First-principles data

With MACE-MPA-0 (machine-learned potential), we obtain for NiO [Fm-3m, No. 225] (-2% (110) biaxial strain) an elastic strain energy of 9.253 meV atom⁻¹ and an average in-plane stress (σ_xx + σ_yy)/2 (tensile > 0) of -7.728 GPa.
Calculations on altaite (PbTe) (+1.6% (111) biaxial strain) with PBEsol yield an elastic strain energy of 3.084 meV atom⁻¹ and an average in-plane stress (σ_xx + σ_yy)/2 (tensile > 0) of 0.955 GPa.
Calculations on MoO9W2 [Cmmm, No. 65] (-2.25% biaxial strain in (001), no Poisson relaxation) with PET-MAD-S 1.6 (machine-learned potential) yield an elastic strain energy of 22.87 meV atom⁻¹ and an average in-plane stress (σ_xx + σ_yy)/2 (tensile > 0) of -11.36 GPa.
Calculations on AlF4K [I-4m2, No. 119] (applied [100]–[001] shear of +4.5%) with PET-OMAD-S (machine-learned potential) yield an elastic strain energy of 0.710 meV atom⁻¹ and a τ_shear of 0.306 GPa.
With CHGNet 0.3.0+D3(BJ) (machine-learned potential), we obtain for ordered ZnS0.5Se0.5 [P-4m2, No. 115] (+1.5% biaxial strain in (001), no Poisson relaxation) an elastic strain energy of 4.566 meV atom⁻¹ and an average in-plane stress (σ_xx + σ_yy)/2 (tensile > 0) of 2.047 GPa.
Calculations on PtSe6Sn2 [P-3m1, No. 164] (-2.4% strain applied along the [11-20] axis) with PBE+D3(BJ) yield an elastic strain energy of 4.195 meV atom⁻¹ and an axial stress under uniaxial loading (tensile positive) of -2.429 GPa.
Calculations on Ga3As2Sb [P3m1] (+2.25% shear strain between [11-20] and [1-100]) with PBE yield an elastic strain energy of 1.259 meV atom⁻¹ and a τ_shear of 0.762 GPa.
With PET-OMAD-S+D3(BJ) (machine-learned potential), we obtain for BaO9Sn3Sr2 [P4/mmm, No. 123] (+1.6% biaxial strain in (001), no Poisson relaxation) an elastic strain energy of 8.028 meV atom⁻¹ and an average in-plane stress (σ_xx + σ_yy)/2 (tensile > 0) of 5.747 GPa.